DFT results

* H loss from cyclo[C(CCH2)CHCH(O)CHCH]* to the surface, giving cyclo[C(CCH)CHCH(O)CHCH]* + H*, on Ru(10-11): r2SCAN+rVV10//rev-vdW-DF2 (remark: not checked against measurements) reaction energy relative to isolated adsorbed species, without coadsorbate interactions -0.47 eV
* AlHI* ⟶ AlH* + I* at the Al-terminated (110) facet of γ-phase TiAl: RPBE//rev-vdW-DF2 (remark: this method puts whole depositions too far uphill) reaction energy relative to isolated adsorbed species, without coadsorbate interactions 0.16 eV
* amorphous In-Ga-Zn oxide (In:Ga:Zn = 1:2:1), In atom (neighbours O at 2.07, 2.08, 2.12, 2.14 and 2.18 Å; nearest metal Zn at 2.87 Å; 5.19 Å from the defect) at an O vacancy holding one H (charge 0; as H on metal; the missing O was bonded to 1 In and 2 Ga; nearest metals Ga at 1.9 Å, In at 2.6 Å, Ga at 2.7 Å, In at 3.0 Å and In at 3.6 Å): HSE06 on r2SCAN geometries (remark: a learned potential made the glass; this form is never the stable one in HSE06) s-projected atomic spin population (PAW sphere) 0.002 electrons, p spin population ρp inside the atom's PAW sphere 0.002 electrons, nd↑ − nd↓ in the atom's PAW sphere 0.002 electrons
* reaction Ni(tmeda)Cl2(g) + 2 Al(C2H5)3(g) → Ni(s) + 2 Al(C2H5)2Cl(g) + tmeda(g) + C2H4(g) + C2H6(g), tmeda: tetramethylethylenediamine: r2SCAN+rVV10//rev-vdW-DF2 (remark: this method missed its lab check, putting depositions too far uphill) electronic energy change of the reaction, ΔE -0.91 eV, reaction free energy at 200 °C with each gas at 1 bar -2.56 eV, reaction free energy at 300 °C with each gas at 1 bar -2.88 eV, reaction free energy at 400 °C with each gas at 1 bar -3.18 eV
* stack of SiO2 on the polar faces of GaN, GaN/SiO2 interface no. 1, GaN (0001) Ga-face: HISS (remark: one small model of the interface; the same calculation in HSE06 missed its lab check) valence-band offset between GaN and amorphous SiO2, positive when the GaN VBM is higher 1.33 eV, E_CBM(a-SiO2) − E_CBM(GaN) 3.16 eV
* gas-phase dissociative electron attachment e⁻ + tmeda → (CH3)2NCH2CH2N(CH2)CH3 + H⁻, parent molecule: tetramethylethylenediamine: CCSD(T)//ωB97X-D3(BJ) (remark: not checked against measurements) thermodynamic threshold (T = 0 K) 3.18 eV
* beta-ZrF4 (-111), reaction Zr(OCH3)2* + 2 F* → Zr vacancy + ZrF2(OCH3)2(g) at a top Zr atom (originally bonded to 6 F), 1.80 nm² surface cell: rev-vdW-DF2//r2SCAN+rVV10 (remark: not checked against measurements) energy change on desorption of the etch product 2.43 eV
* HfZrO4 [Pc], interstitial N, an ordered alloy, in the lowest form on its migration path: GGA-PBEsol (remark: a rival form or path lies close; not checked against measurements) lowest eigenvalue of the elastic dipole tensor in charge state +3, with the Fermi level at the VBM (positive for lattice expansion) 5.8 eV, intermediate principal value of the elastic dipole tensor (positive = expansive) for charge state +3, Fermi level at the VBM 14.4 eV, largest elastic dipole eigenvalue at charge +3, Fermi energy at the valence-band maximum (positive if the lattice expands) 16.4 eV